DFT results

Calculations on the Sb adatom defect in free-standing monolayer h-BN with r2SCAN+rVV10+SOC (remark: the conduction band edge is a weakly bound state; such values missed their lab check) yield a (1+/0) donor level below the conduction band of 5.13 eV and a (0/1−) acceptor level below the conduction band of 1.00 eV. Calculations on the splitting of adsorbed SiClN(C(CH3)(NCH3))(CH3) into surface-bound SiCl and N,N'-dimethylacetamidinate fragments on the NiSi(111) face terminated by both nickel and silicon (Me-amd: N,N'-dimethylacetamidinate) with harmonic transition-state theory on rev-vdW-DF2 (remark: this method missed its lab check on barriers; no saddle, as the path falls straight to the products) yield a log10 of the rate constant of the forward reaction in s⁻¹ at 200 °C of 13.0, a log10 of the rate constant of the forward reaction in s⁻¹ at 300 °C of 13.1, a log10 of the rate constant of the forward reaction in s⁻¹ at 400 °C of 13.1 and a log10 kb (s⁻¹ per site, unit coverages) at 300 °C of 5.4. With harmonic transition-state theory on RPBE//rev-vdW-DF2, we obtain for the reaction MoCp(NO)* → Mo(NO)* + (Cp)* on Mo(110) (remark: the path may rise further; only an estimate, as no saddle converged) a log10 of the rate constant of the forward reaction in s⁻¹ at 200 °C of 0.8, a log10 of the rate constant of the forward reaction in s⁻¹ at 300 °C of 3.0 and a log10 of the rate constant of the forward reaction in s⁻¹ at 400 °C of 4.5. Calculations on the etch step (*N)2(*NH)Zr(NH2) + HF(g) → (*N)2(*NH)ZrF + NH3(g) (HF replacing NH2; Zr in place of the reacting Si atom; the site also has a dative bond to *NH) on β-Si3N4(0001) with NH2 and NH coverages of 6.0 and 6.0 nm⁻² (1.50 nm² cell) with HSE06-D3(BJ)//r2SCAN+rVV10 with a ωB97M-V cluster correction (remark: r2SCAN+rVV10 missed its lab check on barriers; a barrierless path may exist; a higher saddle may lie on the way; the saddle covers only a later part of the step; the saddle covers only part of the step; the saddle may be that of another motion) yield an E(TS) − E(adsorbed products) of 0.23 eV.